H⁻ formation from gaseous SnH(NH2) by electron-induced ion-pair dissociation, leaving Sn(NH2)⁺
functional: ωB97M-V//ωB97X-D3(BJ)
remark: not checked against measurements
thermochemical threshold at 0 K: 8.52 eV

gas-phase ion-pair formation e⁻ + CuCl(NCMe) → Cu(NCMe)⁺ + Cl⁻ + e⁻, NCMe: acetonitrile
functional: r²SCAN-D4//ωB97X-D3(BJ)
remark: not checked against measurements
thermochemical threshold at 0 K: 7.47 eV

dissociative electron ionisation of an isolated TaFCl4 molecule into TaCl4⁺, atomic fluorine and 2 outgoing electrons
functional: B2GP-PLYP-D3(BJ)//ωB97X-D3(BJ)
remark: not checked against measurements
thermochemical threshold at 0 K: 12.42 eV

e + CH3CF=CH2 → H + CH3CFCH+ + 2e (dissociative ionization, gas phase), parent molecule: 2-fluoropropene
functional: r²SCAN-D4//ωB97X-D3(BJ)
thermochemical threshold at 0 K: 13.78 eV

gas-phase dissociative electron attachment e⁻ + GaMe2(OEt) → GaMe2 + OEt⁻
functional: B2GP-PLYP-D3(BJ)//ωB97X-D3(BJ)
remark: not checked against measurements
thermochemical threshold at 0 K: 2.52 eV

gas-phase dissociative ionization e⁻ + SnCl2(NCMe) → SnCl(NCMe) + Cl⁺ + 2 e⁻, NCMe: acetonitrile
functional: B2GP-PLYP-D3(BJ)//ωB97X-D3(BJ)
remark: not checked against measurements
thermochemical threshold at 0 K: 16.93 eV

O⁻ formation from gaseous SeOCl by electron-induced ion-pair dissociation, leaving SeCl⁺
functional: PBE0-D3(BJ)//ωB97X-D3(BJ)
remark: not checked against measurements
thermochemical threshold at 0 K: 11.86 eV

the gas-phase dissociative ionization e⁻ + Cu(acac)(CNMe) → Cu(acac) + CNMe⁺ + 2 e⁻, CNMe: methyl isocyanide, acac: acetylacetonato
functional: PBE0-D3(BJ)//ωB97X-D3(BJ)
remark: not checked against measurements
thermochemical threshold at 0 K: 13.05 eV